DFT results

* NiAs-type BiNi: GGA-PBEsol a-axis lattice constant 4.1075 Å, length of lattice vector c 5.1647 Å; vs expt.: a = 4.07, c = 5.34 Å (NiAs type, 55 at% Ni)
* methylated amorphous SiO2 (a model of SiOCH), with 2.8 Si-CH3 and 1.4 OH per nm², reaction C4H12NSi* + H2 → C4H13NSi + H* at a full inhibitor layer of bis(dimethylamino)dimethylsilane (bound by SiMe2(NMe2)2 + H* → SiC4H12N* + C2H7N; 0.7 per nm²), 1.45 nm² cell, gas at 10 Pa: transition-state theory on r²SCAN+rVV10 (remark: this method missed its lab check on layers' densities and losses; one patch of a glass that a learned potential made; the slab may have a lower form) Arrhenius activation energy for reaction from the adsorbed state (250 °C) 2.54 eV, base-10 logarithm of the Arrhenius A factor for reaction from the adsorbed precursor state in s⁻¹ at 250 °C 9.7, log10(k/s⁻¹) from the adsorbed state at 250 °C -14.8, base-10 logarithm of the reverse rate coefficient in s⁻¹ at 250 °C -1.3, Ea for desorption of the gaseous product (Arrhenius, 250 °C) 0.45 eV, log10(ν_des / s⁻¹) of the gaseous product at 250 °C 17.2
* hydrogen-passivated Ge(111) surface with one H per outermost Ge atom, surface Ge atom (bonded to H and 3 Ge; level with the surface's top heavy atom; one of 9 alike): HSE06 ΔSCF on r²SCAN+rVV10 geometries (remark: a 3p hole stands in for the 3d one) Ge 3d5/2 core ionization energy (vacuum-level reference, calibrated using one measured peak) 33.97 eV, ΔBE(Ge 3d5/2) vs. the substrate peak 0.16 eV
* B2 PdCu (space group Pm-3m), r2SCAN structure: LAK + Boltzmann transport with a constant mean free path (remark: the same calculation in r2SCAN missed its lab check; the mean Hall coefficient's sign depends on the scattering that is assumed) low-field ordinary Hall constant at 295 K (positive if hole-like) 0.641 ×10⁻¹⁰ m³/C
* substrate-free ZrO₂ film 8 cation layers thick, cut parallel to the (110) plane of the tetragonal P42/nmc crystal, indices based on a 3.6 × 3.6 × 5.2 Å unit cell, bare surfaces: HSE06 on r²SCAN+rVV10 geometries (remark: not checked against measurements; it may have no barrier to the lower form; only metastable) γ_surf (mean of both faces) 1.7 J/m², energy above the bulk monoclinic (P21/c) polymorph 444.4 meV per cation, magnitude of the vacuum-level step across the film 0.01 eV
* NH₂/NH-terminated β-Si₃N₄(0001) with 6.0 NH₂ nm⁻² and 6.0 NH nm⁻², C atom (in C6H18N3Sn; bonded to 3 H and N; one of 6 alike) of the adsorbed product of the step N-H* + Sn(NMe2)4 → N-Sn(NMe2)3* + HNMe2, adsorbate coverage of 0.67 per nm²: PBEsol ΔSCF on r²SCAN+rVV10 geometries (remark: not checked against measurements; the product may have lower forms) C 1s core-level shift relative to C bonded to 3 H and N in gas-phase Sn(NMe2)4 -0.98 eV
* Rh(EtCp)(cod) adsorbed on Rh(211), cod: 1,5-cyclooctadiene: RPBE//rev-vdW-DF2 (remark: the same calculation in rev-vdW-DF2 missed its lab check; some starts fell apart, so it may be short-lived) adsorption energy ΔE_ads (exothermic negative) 0.31 eV, formation energy (reference species: Rh(s), CH₄(g), H₂(g)) 17.66 eV
* krypton–molybdenum neutral-atom pair in isolation, lowest-energy state found, with respect to the isolated atoms: scalar-relativistic MP2 (remark: not checked against measurements) energy relative to the separated atoms at R = 3 Å 0.126 eV, energy relative to the separated atoms at R = 3.25 Å 0.041 eV, energy relative to the separated atoms at R = 3.5 Å 0.001 eV